[DFT (PBEsol)] Cd3Zn4O7 (space group Cm, No. 8): calculated ε(lowest unoccupied) − ε(highest occupied) = 0.046 eV
[DFT (PBEsol)] Na3Sr3Sb2Bi (space group P-62m, No. 189): ΔH_f = -0.82 eV atom⁻¹
[DFT (r2SCAN)] Ti3WAl2C2 (space group P3m1, No. 156): lattice parameter a = 3.028 Å, cell parameter along the c axis = 13.65 Å
[r²SCAN+D3(BJ)] Zn2TiO4 (space group P4322) (remark: doubtful: it includes the strain energy of another functional's geometry): ΔH_f = -2.37 eV atom⁻¹; vs lab value: formation enthalpy = -1649.8 kJ/mol, or -2.4427 eV/atom (tetragonal, 298 K)